Calculated properties

1. Mg2MnO6Sn (R3), 119Sn Mössbauer spectroscopy: r²SCAN tin isomer shift referenced to SnO2 or CaSnO3 0.19 mm/s, tin quadrupole splitting Δ -0.18 mm/s, electric field gradient Vzz at Sn 2.18 ×10²¹ V/m², electric field gradient asymmetry η at the tin nucleus 0.00
2. GaHfSn (Cmcm), 119Sn Mössbauer spectroscopy: r²SCAN tin isomer shift referenced to SnO2 or CaSnO3 1.89 mm/s, tin quadrupole splitting Δ 1.00 mm/s, electric field gradient Vzz at Sn -11.9 ×10²¹ V/m², electric field gradient asymmetry η at the tin nucleus 0.28
3. Ca4HgSn2 (R-3m), 119Sn Mössbauer spectroscopy: r²SCAN tin isomer shift referenced to SnO2 or CaSnO3 1.85 mm/s, tin quadrupole splitting Δ -0.10 mm/s, electric field gradient Vzz at Sn 1.22 ×10²¹ V/m², electric field gradient asymmetry η at the tin nucleus 0.00
4. Ge4La12S28Sn (P1), 119Sn Mössbauer spectroscopy: r²SCAN tin isomer shift referenced to SnO2 or CaSnO3 1.11 mm/s, tin quadrupole splitting Δ -0.14 mm/s, electric field gradient Vzz at Sn 1.71 ×10²¹ V/m², electric field gradient asymmetry η at the tin nucleus 0.31
5. Ag2Cl6MnSn (R-3), 119Sn Mössbauer spectroscopy: r2SCAN+rVV10 tin isomer shift referenced to SnO2 or CaSnO3 4.35 mm/s, tin quadrupole splitting Δ 0.13 mm/s, electric field gradient Vzz at Sn -1.54 ×10²¹ V/m², electric field gradient asymmetry η at the tin nucleus 0.07
6. Pd4SnTi3 (Pmma), 119Sn Mössbauer spectroscopy: r²SCAN tin isomer shift referenced to SnO2 or CaSnO3 1.41 mm/s, tin quadrupole splitting Δ -0.76 mm/s, electric field gradient Vzz at Sn 8.47 ×10²¹ V/m², electric field gradient asymmetry η at the tin nucleus 0.70
7. SrSnTeO6 (P-31c), 119Sn Mössbauer spectrum: r²SCAN tin isomer shift referenced to SnO2 or CaSnO3 0.14 mm/s, tin quadrupole splitting Δ -0.49 mm/s, electric field gradient Vzz at Sn 5.89 ×10²¹ V/m², electric field gradient asymmetry η at the tin nucleus 0.00
8. Ag2MgSnTe4 (I-42m), 119Sn Mössbauer spectroscopy: r2SCAN+rVV10 tin isomer shift referenced to SnO2 or CaSnO3 1.92 mm/s, tin quadrupole splitting Δ -0.10 mm/s, electric field gradient Vzz at Sn 1.18 ×10²¹ V/m², electric field gradient asymmetry η at the tin nucleus 0.00
9. CaN2Sn2 (R-3m), 119Sn Mössbauer spectroscopy: r2SCAN+rVV10 tin isomer shift referenced to SnO2 or CaSnO3 2.73 mm/s, tin quadrupole splitting Δ 1.65 mm/s, electric field gradient Vzz at Sn -19.9 ×10²¹ V/m², electric field gradient asymmetry η at the tin nucleus 0.00
10. In2Rh2Sn (P4/mbm), 119Sn Mössbauer spectroscopy: r²SCAN tin isomer shift referenced to SnO2 or CaSnO3 1.90 mm/s, tin quadrupole splitting Δ -2.28 mm/s, electric field gradient Vzz at Sn 27.5 ×10²¹ V/m², electric field gradient asymmetry η at the tin nucleus 0.00
11. CaLa2OSn (P4/mmm), 119Sn Mössbauer spectroscopy: r2SCAN+rVV10 tin isomer shift referenced to SnO2 or CaSnO3 1.74 mm/s, tin quadrupole splitting Δ 0.47 mm/s, electric field gradient Vzz at Sn -5.64 ×10²¹ V/m², electric field gradient asymmetry η at the tin nucleus 0.00
12. CaIn12Sn6 (R-3), 119Sn Mössbauer spectroscopy: r²SCAN tin isomer shift referenced to SnO2 or CaSnO3 2.53 mm/s, tin quadrupole splitting Δ -0.98 mm/s, electric field gradient Vzz at Sn 11.6 ×10²¹ V/m², electric field gradient asymmetry η at the tin nucleus 0.37
13. Au3SnSr (I4mm), 119Sn Mössbauer spectroscopy: r²SCAN tin isomer shift referenced to SnO2 or CaSnO3 1.85 mm/s, tin quadrupole splitting Δ 0.06 mm/s
14. RhScSn (P-62m), 119Sn Mössbauer spectroscopy: r²SCAN tin isomer shift referenced to SnO2 or CaSnO3 1.63 mm/s, tin quadrupole splitting Δ -1.18 mm/s, electric field gradient Vzz at Sn 13.8 ×10²¹ V/m², electric field gradient asymmetry η at the tin nucleus 0.43
15. IrO6RuSn (P4_2nm), 119Sn Mössbauer spectroscopy: r²SCAN tin isomer shift referenced to SnO2 or CaSnO3 0.32 mm/s, tin quadrupole splitting Δ -0.75 mm/s, electric field gradient Vzz at Sn 9.10 ×10²¹ V/m², electric field gradient asymmetry η at the tin nucleus 0.02
16. Pt2SnSb (Pmma), 119Sn Mössbauer spectrum: r²SCAN tin isomer shift referenced to SnO2 or CaSnO3 1.81 mm/s, tin quadrupole splitting Δ -0.54 mm/s, electric field gradient Vzz at Sn 6.43 ×10²¹ V/m², electric field gradient asymmetry η at the tin nucleus 0.24